Computed values

Calculations on the Nb-Rh compound NbRh (P2/m) (at a pressure of 6 GPa) with DFT (PBEsol) yield a lowest optical phonon frequency at Γ (imaginary shown as negative) of 87.25 cm^-1.
With DFT (PBEsol), we obtain for Rb2TlInO4 (rubidium thallium indium oxide) (P2/m) ((010) biaxial strain, ε∥ = +2%, ε⊥ = 0) a lowest optical phonon frequency at Γ (imaginary shown as negative) of 64.63 cm^-1.
Calculations on Ag2GaBSSe3 (P1) ((001) biaxial strain, ε∥ = +2%, ε⊥ = 0) with r2SCAN meta-GGA yield a lowest optical phonon frequency at Γ (imaginary shown as negative) of 26.15 cm^-1, an average high-frequency dielectric constant of 7.626 and a polarization-averaged long-wavelength refractive index of 2.761.
With PET-OMAD-S (machine-learned potential), we obtain for the Y-Pd-In compound Y3PdIn2 (P-3m1) a lowest optical phonon frequency at Γ (imaginary shown as negative) of -26.44 cm^-1.
With GFN1-xTB (tight binding), we obtain for In2GaAl2P5 (I-4m2) a lowest optical phonon frequency at Γ (imaginary shown as negative) of 50.94 cm^-1.
With r2SCAN meta-GGA, we obtain for GaAl2N3 (gallium aluminum nitride) (I4/mmm) (biaxial ε∥ = -0.8%, (001) plane) a lowest optical phonon frequency at Γ (imaginary shown as negative) of 208.0 cm^-1, a κl,avg (300 K) of 31.72 W m⁻¹ K⁻¹, a 300 K lattice thermal conductivity (LTC) transverse to the c axis of 36.30 W m⁻¹ K⁻¹ and an average κL at 300 K (isotopically pure) of 32.00 W m⁻¹ K⁻¹.
With MACE-MPA-0 (machine-learned potential), we obtain for the Mg-Sc-Pd compound Mg2ScPd2 (C2/m) a lowest optical phonon frequency at Γ (imaginary shown as negative) of 74.23 cm^-1.
With r2SCAN meta-GGA, we obtain for ordered Ga0.6In0.4P0.8Sb0.2 (Cm) a lowest optical phonon frequency at Γ (imaginary shown as negative) of 55.98 cm^-1.